Calculated properties

At the r²SCAN molecular dynamics level, the recoil ejection of S from the surface of initially bare Cu(110), then modified (added S: 5.6 per nm²) (kick along the outward normal to the S atom, which has 5 S-Cu bonds to the surface and is outermost, 0.72 nm² cell at 0 K, one trajectory after a recoil of 5.351 eV) shows an out-of-plane kinetic energy of the sulfur atom at 9.41 fs of 4.62 eV, an out-of-plane kinetic energy of the sulfur atom at 20.47 fs of 3.08 eV, an out-of-plane kinetic energy of the sulfur atom at 34.8 fs of 1.59 eV, an out-of-plane kinetic energy of the sulfur atom at 50.97 fs of 0.95 eV, an out-of-plane kinetic energy of the sulfur atom at 75.64 fs of 0.51 eV and an out-of-plane kinetic energy of the sulfur atom at 109.61 fs of 0.30 eV.